DFT results

| formula | system | functional | remark | d_min(B-N) at the B solute [Å] | d_min(B-Ni) at the B solute [Å] | Bader charge of solute B [e] | volume of the Voronoi polyhedron around the B solute [Å3] |
|---|---|---|---|---|---|---|---|
| NiSi₂(111)/TiN(111) coincidence interface with Si and N terminations respectively, B on a Si site | lowest-energy site, one solute atom per 0.88 nm², 7:12 surface unit cell match, twist angle 10.9°, TiN strain -2.8% and -2.8% | r²SCAN | an idealized interface, with no sites tried inside the TiN | 1.33 | 1.81 | 1.07 | 13.3 |